The reaction Si-O + HBr → Si-Br + H-O of one molecule with one Si-O bond in Hf<sub>2</sub>Si<sub>2</sub>O<sub>5</sub>N<sub>2</sub> in the amorphous state (at one 1.67 Å bond picked as typical, with the attacked Si bonded to 2 O and 2 N, and the leaving O to 2 Si at an angle of 129° to the bond) was studied in r²SCAN+rVV10 (remark: this method missed its lab check on reaction energies; a learned potential made the glass; other bonds change too; the search is unsure in glasses with a metal), where its reaction free energy ΔG (T = 25 °C, p = 1 bar for each gas) equals 1.89 eV, its reaction free energy ΔG (T = 400 °C, p = 1 bar for each gas) equals 2.51 eV and its reaction free energy ΔG (T = 900 °C, p = 1 bar for each gas) equals 3.31 eV.